Simulation summary

[r2SCAN+rVV10] monoclinic C₁₂H₈Br₂GeN₂ [C2/c]: E above hull = 217 meV/atom, E_coh = 5.18 eV per atom, theoretical density = 2.35 g cm⁻³
[r2SCAN shifted to the HSE06 gap] rhombohedral MgCN₂ (magnesium cyanamide) [R-3m]: refractive index perpendicular to the c axis at 589 nm = 1.62, refractive index along the c axis at 589 nm = 2.36
[r²SCAN] trigonal Sn2 Ta1 Ti3 [P-3m1]: nearest-neighbour bond length d(Ti–Sn) = 2.75 angstrom, nearest-neighbour bond length d(Ti–Ta) = 2.86 angstrom
[r2SCAN+rVV10] monoclinic Cs2 Np1 Sc2 Te6 [C2/m]: CBM effective mass = 3.90 m₀